| Crystal | Space group | Case | Functional | Remark | Result |
|---|---|---|---|---|---|
| amorphous gallium zinc oxide with an atomic Ga:Zn ratio of 1:2 | - | O atom (bonded to 1 Ga and 3 Zn; 3.72 Å from the defect) at an O vacancy holding one H (charge -1; as H on metal; the missing O was bonded to 1 Ga and 3 Zn; nearest metals Zn at 1.7 Å, Ga at 1.9 Å, Zn at 1.9 Å, Zn at 2.0 Å and Zn at 3.5 Å) | r²SCAN | not checked against measurements; a learned potential made the glass; it may ionize in a larger cell; metals trap two of the electrons, and in HSE06 such forms are almost never as stable as charge +1; without the cell's charged background, about 0.2 eV higher per unit of positive charge; with the core hole its sign may differ | initial-state O 1s binding-energy shift (relative to its element's mean in the defect-free film) 0.22 eV; initial-state O 1s binding-energy shift (relative to the same atom without the defect) -0.06 eV |
| unpassivated AlN(10-10) surface | - | etch step SF6(g) → 3 F (each on 1 Al) + SF3 (on 1 N) (SF6 breaking its S-F bond), simulation box with 0.93 nm² in-plane area | HSE06-D3(BJ)//r²SCAN+rVV10 | - | calculated gap of the thin slab with its surface states (before the step) 3.89 eV; highest occupied level of the slab (before the step, relative to vacuum) -6.34 eV; lowest unoccupied level of the slab (before the step, relative to vacuum) -2.45 eV; calculated gap of the thin slab with its surface states (with the products adsorbed) 2.02 eV |
| shorted capacitor of tetragonal (P4mm) PbTiO3 (001) on SrO-ended SrRuO3(001) and under Ag(001) | - | 17 cation planes, TiO2-terminated, cubic perovskite SrRuO3 and fcc Ag electrodes strained to the film, abrupt single-domain model, P down, away from the top interface | LDA on r²SCAN+rVV10 geometries | the same calculation in HSE06 missed its lab check; the top electrode is strained by up to 5.0%; sensitive to the k-mesh; carriers spilled into the film in r2SCAN+rVV10, so barriers and fields reflect a pinned band edge, not the interface | electron barrier (interface that the polarization points away from) 0.70 eV; electron barrier (interface that the polarization points toward) -0.37 eV; hole barrier (interface that the polarization points away from) 0.87 eV; hole barrier (interface that the polarization points toward) 1.94 eV |
| β-Si3N4(0001) functionalized with NH2 at 6.0/nm² and NH at 6.0/nm² | - | band of the antisymmetric Si-C stretch of CH3 bonded to Si (mixed with the rock of CH3 bonded to Si; skeletal bend at Si bonded to two C and two N; the higher in wavenumber of 2 such; one mode per cell) at the reacting site after the step N-H* + SiMe2(NMe2)2 → N-SiMe2(NMe2)* + HNMe2, computational cell 1.5 nm² in area | PBEsol | not checked against measurements; the product may have lower forms; rough, from few k-points | infrared intensity (per cell, summed over both in-plane directions) 160 km/mol |
| gaseous Mg(NH2)(NHtBu)⁻ | - | doublet, anion of: amido(tert-butylamido)magnesium | ωB97X-D3(BJ) | - | zero-point energy 4.372 eV |
| Nb(110) + 19.6 O/nm² (adsorbed on the bare surface) | - | removal of one surface atom as Nb(g), periodic surface cell, 0.92 nm² in area | rev-vdW-DF2//r²SCAN+rVV10 | not checked against measurements; a rebuilt layer, which a real surface needn't reach; an upper bound | removal energy (at the easiest site found, with any ligands taken from the surface) 8.56 eV |
| monoclinic HfO2 | P21/c | S on O's site next to Sn on Hf's site, charge -1, spin 1/2, on the O site with 3 Hf at a mean 2.08 Å, about C1 symmetry, nucleus: Sn with 4 O at 2.04 to 2.27 Å and 1 S at 2.38 Å, part of the defect and with the most spin | r²SCAN on HSE06 geometries | this charge is never the stable one; the isotropic part lacks core polarization | isotropic ¹¹⁹Sn hyperfine coupling a -22283 MHz; axial ¹¹⁹Sn hyperfine coupling b (A∥ = a + 2b) -66.8 MHz |
| amorphous indium gallium oxide with an atomic In:Ga ratio of 1:1 | - | O atom (neighbours Ga at 1.84 Å (which has 3 O), Ga at 1.87 Å (5 O), In at 2.18 Å (5 O); 3.15 Å from the defect) at an O vacancy holding one H (charge 0; as H on metal; the missing O was bonded to 1 In and 2 Ga; nearest metals Ga at 1.8 Å, In at 2.1 Å, Ga at 2.8 Å, In at 3.5 Å and Ga at 3.7 Å) | LAK on r²SCAN geometries | a learned potential made the glass; it may ionize in a larger cell; this form is never the stable one in HSE06 | net s spin on the atom (in its PAW sphere) 0.007 electrons; net p spin on the atom (in its PAW sphere) 0.056 electrons |
| amorphous Ga-Zn oxide (Ga:Zn = 5:1) | - | Zn atom (bonded to 4 O and 1 H; to 5 O without the defect; 2.20 Å from the defect) at an O vacancy with one H 2.9 Å away (charge -1; as H on metal; the missing O was bonded to 3 Ga; the metals nearest to the vacant site are Ga at 1.5 Å, Ga at 1.6 Å, Ga at 2.1 Å, Ga at 3.1 Å and Ga at 3.5 Å) | HSE06 on r²SCAN geometries | such values missed their lab check; a learned potential made the glass; metals trap two of the electrons | quadrupole coupling C_Q of ⁶⁷Zn -28.6 MHz |
| amorphous In-Ga-Zn oxide (In:Ga:Zn = 5:1:6) | - | hydroxyl's O at interstitial H (charge +1) | LAK ΔSCF on r²SCAN geometries | a learned potential made the glass; without the cell's charged background, about 0.2 eV higher per unit of positive charge; some sites aren't minima in HSE06; some sites include a lasting rearrangement of the glass | core-level O 1s binding-energy shift (relative to its element's mean in the defect-free film, mean over 30 sites) 1.71 eV; core-level O 1s binding-energy shift (relative to its element's mean in the defect-free film, lowest of 30 sites) 0.91 eV; core-level O 1s binding-energy shift (relative to its element's mean in the defect-free film, highest of 30 sites) 2.26 eV; core-level O 1s binding-energy shift (relative to its element's mean in the defect-free film, mean over the 11 sites where it's bonded to 2 In and 1 Zn) 1.66 eV; core-level O 1s binding-energy shift (relative to its element's mean in the defect-free film, mean over the 7 sites where it's bonded to 3 In) 1.73 eV; core-level O 1s binding-energy shift (relative to its element's mean in the defect-free film, mean over the 8 sites where it's bonded to 1 In and 2 Zn) 1.72 eV |
| rearranged form of hydroxylated tetragonal SrTiO3(001), SrO-ended, with OH that bridge two Sr and lattice OH, after adsorbing 3.3 HF per nm² | - | reaction HF(g) → HF(surface, split or whole), 1.21 nm² cell | rev-vdW-DF2//r²SCAN+rVV10 | not checked against measurements | mean reaction energy (from zero up to this coverage) -1.59 eV; mean reaction energy (from 1.7 per nm² up to this coverage) -1.53 eV |
| gas-phase ligand exchange Ni(acac)2 + SiH(CH3)3 → NiH(acac) + Si(CH3)3(OC(CH3)(CHC(CH3)(O))) | - | acac: acetylacetonate | ωB97M-V//ωB97X-D3(BJ) | not checked against measurements; the saddle lies below the separated products; a ground state's spin is unsure | activation enthalpy at 298 K (from separated reactants, triplet path) 65.4 kJ/mol |
| wurtzite CdS (P6₃mc) in which 2.78% of the Cd sites hold Ga, a dopant density of 5.5×10²⁰ cm⁻³ | - | periodic impurity array (q = 0), undoped r2SCAN+rVV10 latt. params., w/o SOC | r²SCAN | the same calculation in HSE06 missed its lab check | calculated change in the band gap (undoped host with as many electrons in jellium) -0.016 eV; rise of the absorption edge (undoped host with as many electrons in jellium) 1.077 eV; optical effective mass (undoped host with as many electrons in jellium) 0.375 m_e; unscreened plasma energy (undoped host with as many electrons in jellium) 1.43 eV |
| amorphous-phase Ga2O3 | - | O vacancy holding one H (charge 0; as H on metal; the missing O was bonded to 3 Ga; nearest metals Ga at 2.0 Å, Ga at 2.1 Å, Ga at 2.1 Å, Ga at 3.0 Å and Ga at 3.2 Å) | HSE06 | not checked against measurements; a learned potential made the glass | energy relative to the mean of the two neighbouring charge states (positive if this form is never stable) 0.86 eV |
| substrate-free Hf0.5Zr0.5O2 film with a thickness of 6 cation layers, cut parallel to the (001) plane of the polar Pca21 crystal | - | each surface takes up 1 HCl per 26 Å² cell, polar direction c, Hf and Zr ordered in alternate layers, face polarities refer to the film as cut | PBEsol on r²SCAN+rVV10 geometries | not checked against measurements; the film left that phase as it relaxed, and what it became depends on the search | excess energy per surface area (mean of both faces, relative to the crystal and free HCl at 0 K) 0.266 J/m²; energy relative to the bulk monoclinic (P21/c) phase and free HCl at 0 K 128.9 meV per cation |
| polar Pca2₁ phase of ZrO2 with 3.12 cat.% Ba and 3.12 cat.% Mo | - | fully relaxed (zero stress), one Zr30BaMoO64 SQS realization, single ferroelectric domain, Voigt axes 1 ∥ long lattice vector and 3 ∥ P counted from fluorite | HSE06 | not checked against measurements | elastic constant C11 223 GPa; elastic constant C22 352 GPa; elastic constant C33 347 GPa; elastic constant C23 123 GPa; elastic constant C13 57 GPa; elastic constant C12 92 GPa |